Computed values

tetragonal Rb2PtF4Cl2 [I4/mmm] (at the lattice parameters of Cs2PtF4Cl2) was studied in HSE06 hybrid DFT, where its computed E_gap equals 3.6 eV.
hexagonal TiTaAlN [P-6m2] was studied in MS2, where its DOS near E_F (about ±0.2 eV) equals 0.396 states/eV per atom.
rhombohedral ordered Ga0.5Al0.5N [R-3m] (uniaxial strain ∥ [0001]: +2.25%, transverse dimensions constant) was studied in HSE06 hybrid DFT, where its computed E_gap equals 3.1 eV.
Ta6GaSi [Pm-3] was studied in HISS, where its computed E_gap equals 0.0 eV.
rhombohedral ScRhH6 [R-3m] was studied in PET-OMAD-S (machine-learned potential), where its lowest optical-branch frequency at the BZ center (negative for an imaginary mode) equals -157.4 cm⁻¹.
tetragonal ordered CdGe0.5Si0.5As2 [I-4] was studied in DFT-LDA (remark: doubtful: the gap is so narrow that the bands may be inverted), where its hole eff. mass (directional harmonic avg.) equals 0.048 m_0.
In experiments on ZrSi (FeB type, Pnma), the density is 5.65 g/cm³ (x-ray). cubic zirconium monosilicide [Fm-3m] was studied in r2SCAN meta-GGA, where its mass per unit volume equals 5.024 g/cc, its average nearest-neighbor distance ⟨d_NN⟩ equals 2.702 Å, its length of lattice vector a equals 5.403 Å and its avg. NN distance at the Si site (6 neighbors) equals 2.702 Å.
Within HISS, tetragonal ordered BaAl1.5Ga0.5Te4 [P-42m] is found to have a v_t (polycrystal) of 1.733 km s⁻¹ and a θ_D from the mean sound velocity of 174.4 K.